compound	space group	method	result
La-Pd-Ag-Sn compound La<sub>2</sub>Pd<sub>3</sub>AgSn<sub>4</sub>	P-4m2	DFT-r2SCAN	unscreened plasma energy of free electrons 4.82 eV; least unscreened plasma energy over polarisations 4.18 eV; lowest plasmon 12.22 eV; plasmonic quality −ε1/ε2 at 633 nm 0.25; sunlight absorbed by an opaque piece 43 %; daylight through a 10 nm film 37 %
C<sub>8</sub>H<sub>8</sub>CuN<sub>14</sub>O<sub>4</sub>	P2<sub>1</sub>/c	r2SCAN+rVV10	electrons per atom (filled shells, Cu 3d) 9.3; band centre from the valence band top (filled shells, Cu 3d) -2.04 eV; electrons per atom (filled shells, C 2p) 2.2; band centre from the valence band top (filled shells, C 2p) -5.98 eV; electrons per atom (filled shells, O 2p) 4.7; band centre from the valence band top (filled shells, O 2p) -4.15 eV
rubidium lanthanum beryllium selenide RbLaBeSe<sub>3</sub>	Cmcm	DFT-HSE06	computed band gap 3.08 eV
Ag<sub>2</sub>P<sub>2</sub>O<sub>7</sub>	C2/m	DFT-r2SCAN	energy above hull 9 meV/atom; cohesive energy 4.51 eV/atom; density 4.65 g/cm³
C<sub>10</sub>H<sub>18</sub>AuClCuN<sub>4</sub>O<sub>4</sub>	C222<sub>1</sub>	r2SCAN+rVV10	net moment 0.00 μB/atom
Ir-Ti-Sn compound Ir<sub>2</sub>TiSn	I4/mmm	DFT-r2SCAN	field gradient Vzz (Ti) -1.99 ×10²¹ V/m²; field gradient's asymmetry (Ti) 0.00; quadrupole coupling size (Ti) 11.9 MHz; highest NQR line (Ti) 2.54 MHz; field gradient Vzz (Sn) 4.28 ×10²¹ V/m²; field gradient's asymmetry (Sn) 0.00
C20H18B2N2O12	P-1	r2SCAN+rVV10	electron mass (at 15° from [101]) 3.6 m_e; electron mass (at 10° from [10−1]) 8.3 m_e
rubidium thallium molybdenum fluoride Rb<sub>2</sub>TlMo<sub>3</sub>F<sub>12</sub>	C2/m	r2SCAN+U	hole mass (along b) 1.5 m_e; hole mass (along c) 48 m_e